First-principles data

pristine MgO(100), gain peak (mostly the antisymmetric deformation of CH3 bonded to N) in the infrared difference spectrum (after less before, reacting groups only, field normal to the surface, 20 cm-1 line width) of the step SiMe3(NMe2) → SiMe3* + NMe2*, 1.4 nm² cell; r²SCAN+rVV10 (remark: such values missed their lab check in r2SCAN+rVV10; the product may have lower forms); harmonic frequency 1503 cm-1